Calculated properties

formula, system, method, remark, defect level (+1/0) above E_V of 4H-SiC [eV], "+1/0 charge-transition level with respect to the 4H-SiC CBM, positive below it [eV]", "ε(+1/0) − E_VBM, a-SiO2 [eV]", CTL (+1/0) depth below the a-SiO2 CBM [eV], defect level (0/-1) above E_V of 4H-SiC [eV], "0/-1 charge-transition level with respect to the 4H-SiC CBM, positive below it [eV]"
hydrogen interstitial near the interface of nitrided SiO2 on polar 4H-SiC surfaces, "nitrided SiO2/4H-SiC(000-1) interface 2 (C face), 0.3 Å into the a-SiO2, bound to 1 N in the +1 charge state and 1 C in the -1 state", HSE, one site in one model; a metastable level; includes a wider rearrangement of the stack; its rebonding leaves an atom further out short of a bond; this method missed its lab check, 1.68, 1.45, 3.95, 3.52, 1.50, 1.64